Calculated properties

formula; space group; case; method; remark; result
diamond cubic Si; Fd-3m; C on Si's site next to interstitial Co, net spin 2 μB at charge +1 and 1 μB at charge 0; HISS; "the pair isn't bound at some charges; such values missed their lab check"; emission width at 0 K (hole capture at charge 0) 0.19 eV
wurtzite GaN; P63mc; Ca_Ga-Cd_Ga complex, total magnetic moment 1 μB for q = +1 and 0 μB for q = 0; DFT (r2SCAN); "the spin is unsure; may be a broken-symmetry spin state; one charge would lose its carrier to a band; depends on the cell's size; such values missed their lab check"; emission width at 0 K (electron capture at charge +1) 0.27 eV
zinc-blende GaAs; F-43m; C_As-V_Ga complex, total magnetic moment 0 μB for q = 0 and 1 μB for q = -1, metastable configuration at q = -1; HISS; "the same atoms are lower as another defect; the pair isn't bound at some charges; such values missed their lab check"; emission width at 0 K (hole capture at charge -1) 0.15 eV
w-AlN; -; Zn_Al-V_Al complex, total magnetic moment 3 μB for q = +1 and 2 μB for q = 0; DD-r2SCAN; "the same atoms are lower as another defect; the spin is unsure; may be a broken-symmetry spin state; such values missed their lab check"; emission width at 0 K (electron capture at charge +1) 0.51 eV
m-HfO2; -; Ba_Hf-H_i complex, total magnetic moment 1 μB for q = 0 and 0 μB for q = -1, metastable configuration at q = -1; DD-r2SCAN; "one charge is never the lowest (negative U); such values missed their lab check"; emission width at 0 K (electron capture at charge 0) 0.55 eV
cubic diamond (C); -; S_C center, total magnetic moment 0 μB for q = 0 and 1 μB for q = -1; HISS; such values missed their lab check; emission width at 0 K (hole capture at charge -1) 0.39 eV
4H-SiC; -; Al_Si-V_C complex, at the hexagonal C site and the quasi-cubic Si site, total magnetic moment 0 μB (charge +1) and 1 μB (charge 0), metastable state of charge +1; DD-r2SCAN; such values missed their lab check; "emission width at 0 K (electron capture at charge +1) 0.36 eV; emission width at 0 K (hole capture at charge 0) 0.40 eV"
α-Al2O3; -; Nb_Al center, total magnetic moment 2 μB for q = 0 and 3 μB for q = -1; DFT (r2SCAN); such values missed their lab check; emission width at 0 K (hole capture at charge -1) 0.72 eV